With HSE06, we obtain for the S–B complex (S$_{\mathrm{Ge}}$–B$_{\mathrm{Ge}}$) in α-Ge (C_3v configuration in the +1 charge state, lattice constants fixed at measured values) a mean B–Ge distance over 3 neighbors of the defect B atom in a 64-site cell with one k-point of 2.089 angstrom and a mean S–Ge distance over 3 neighbors of the defect S atom in a 64-site cell with one k-point of 2.422 angstrom.